Calculated properties

## GaAl5P3Sb3 (space group Pmm2), neutral Ga-on-P antisite (site 2 of 2), 24-atom cell
rev-vdW-DF2 results
remark: doubtful
net spin moment of the cell: 0.297 μB
largest spin moment on one atom: 0.045 μB

## Al2As5Ga4P (space group Pm, no. 6), neutral Ga vacancy (site 2 of 4), 24-atom supercell, referenced to the pure elements
r2SCAN results
remark: doubtful
defect formation energy: 4.23 eV

## BaSb2B2O7 (space group R32)
HSE06 results
calculated widest gap near the Fermi level: 3.582 eV
calculated gap between filled and empty levels: 3.582 eV

## lutetium oxybromide (space group R-3m, no. 166), nanosheet, layer count 1
optB88-vdW results
cleavage energy: 0.30 J/m²

## Au5Cu (space group Amm2, no. 38), (010) face, thickness t = 4.3 Å
PBEsol results
work function: 5.18 eV

## aluminum telluride (space group Cc, no. 9), (010) face, thickness t = 12.7 Å
LAK results
electron affinity: 3.74 eV

## ordered CsRb0.5KLi0.5Bi (space group R3m, no. 160)
HSE06 results
calculated band gap: 0.80 eV

## orthorhombic lanthanum yttrium oxide, (001) face, thickness t = 5.8 Å
PBEsol results
surface energy: 1.17 J/m²

## CuSTeY (space group P21/c, no. 14)
vdW-DF results
calculated smallest direct gap: 0.601 eV

## Br6CdK4 (space group R-3c, no. 167), neutral Cu interstitial, 44-atom supercell
r2SCAN results
largest shift of a host atom: 0.770 Å

## AlRu6Ti5 (space group Immm, no. 71)
PBEsol results
remark: without LO-TO splitting
top optical phonon: 345 cm⁻¹

## MgPb3Sn2Te6 (space group P-1), neutral Te vacancy (next to 2 Mg, 3 Pb and 1 Sn), 36-atom cell
r2SCAN results
mean outward shift of the defect site's first shell of neighbours: -0.095 Å
largest shift of a host atom: 0.596 Å

## BaIrGe3 (space group I4mm), As substituting for Ge (4-fold site), 1 in 15
HSE06 results
substitution energy: -0.39 eV

## CuGaN2Ti4 (space group P-6m2, no. 187), (11-20) face, thickness t = 4.4 Å
LDA results
density of states within about 0.2 eV of the Fermi level: 0.858 states/eV per atom

## BeHgS4Zn2 (space group R3m, no. 160), Cu atom occupying a Zn lattice site (site 2 of 2), 1/8 substitution
PET-OMat-S (machine-learned potential) results
substitution energy: 1.36 eV

## ordered MoS1.25Se0.75 (space group P3m1, no. 156), Sb atom occupying a S lattice site (site 1 of 5), 20% Sb doping
vdW-DF-cx results
calculated gap between filled and empty levels: 0.000 eV

## BaCu2Si (space group P63/mmc, no. 194), (11-20) face, thickness t = 10.3 Å
LDA results
work function: 2.44 eV

## ScCoSn4 (space group Fmmm), neutral H interstitial, 24-atom cell
HSE06 results
density of states within about 0.4 eV of the Fermi level: 0.358 states/eV per atom

## ordered Cs0.5Rb0.5HBrCl (space group C2, no. 5)
PET-OMat-S (machine-learned potential) results
volume: 32.8 Å³ per atom

## La5O12Sn2 (space group C2/m, no. 12)
r2SCAN results
density of states within about 0.4 eV of the Fermi level: 0.868 states/eV per atom

## Al3La3Si (space group Imm2, no. 44)
HSE06 results
remark: doubtful: it includes the strain energy of another functional's geometry
energy of formation: -0.61 eV per atom

## ordered In0.625Ga0.375P0.5As0.5 (space group Cm, no. 8)
MACE-MPA-0+D3(BJ) (machine-learned potential) results
shear modulus (Hill average): 28.78 GPa
Young's modulus (Hill average): 75.52 GPa
highest zone-centre vibration of the computed cell: 328.9 cm⁻¹
energy of mixing from In2PAs and Ga2PAs in the Pmc21 structure: 22.50 meV/atom
Poisson's ratio (Hill average): 0.312
Vickers hardness (empirical estimate): 4.345 GPa

## A15 Cr3Rh
PBEsol+DMFT results
largest lasting moment of a d shell in the paramagnet: 0.524 μB
largest instantaneous moment of a d shell: 2.095 μB

## Li2O6RuSn (space group Pnn2, no. 34), (100) face, thickness t = 4.9 Å
r2SCAN results
electron affinity: 5.40 eV

## Ag3Ba2MgZn4 (space group P-4m2, no. 115), neutral Ag vacancy (4-fold site), 30-atom supercell, referenced to the pure elements
r2SCAN results
defect formation energy: 0.93 eV

## lanthanum copper oxytelluride (space group P4/nmm, no. 129)
r2SCAN results
calculated widest gap near the Fermi level: 1.486 eV
calculated gap between filled and empty levels: 1.486 eV
lab value: band gap = 2.31 eV (298 K, bulk sample)

## AgAl6Cu (space group Fm-3m, no. 225), Mn atom occupying a Cu lattice site, 1/4 substitution
HSE12 results
density of states within about 0.4 eV of the Fermi level: 0.326 states/eV per atom
net spin moment of the cell: 3.947 μB
largest spin moment on one atom: 4.246 μB

## Co3Ni2 (space group R-3m), (11-20) surface, 4.9 Å film
PBEsol+DMFT results
largest lasting moment of a d shell in the paramagnet: 1.380 μB
largest instantaneous moment of a d shell: 1.797 μB
mass enhancement of the quasiparticles: 3.198

## CoY2Zn (space group P4/mmm, no. 123)
OFR2 results
calculated band gap: 0.00 eV

## Al2AsGaIn3P5 (space group Cm, no. 8)
HSE06 results
density: 4.146 g/cm³
mean distance to the nearest neighbour: 2.418 Å
lattice constant a: 13.40 Å
lattice constant b: 4.036 Å
lattice constant c: 11.44 Å
β of the conventional cell: 115.4 °

## MgPd4Sn2Sr (space group R-3m, no. 166), (11-20) face, thickness t = 6.8 Å
HSE12s results
remark: doubtful: it includes the strain energy of another functional's geometry
surface energy: 0.91 J/m²

## NiAs-type MgTe (space group P63/mmc), Sr substituting for Mg, 1 in 24
BLYP results
remark: doubtful: it includes the strain energy of another functional's geometry
substitution energy: -1.56 eV